Calculated properties

compound  system  theory  remark  peak electron-impact TICS [Å²]  position of the maximum in the electron ionisation cross-section [eV]
gaseous Nb(NtBu)F2  name: (tert-butylimido)difluoroniobium  binary-encounter-Bethe (BEB) theory on G0W0 levels//ωB97X-D3(BJ)  not checked against measurements  20.5  81